r2SCAN+rVV10 with HSE06 band edges run on wurtzite cadmium sulfide, Ru interstitial defect (Ruᵢ) (remark: a lower state may be missing) finished: zero phonon line (hole capture at charge 0) = 1.75 eV, relaxation energy (hole capture at charge 0) = 0.39 eV, mean phonon energy (hole capture at charge 0) = 25 meV, lower bound on the Huang Rhys factor (hole capture at charge 0) = 15.7, classical barrier to nonradiative capture (hole capture at charge 0) = 1.18 eV, emission width at 300 K (hole capture at charge 0) = 0.35 eV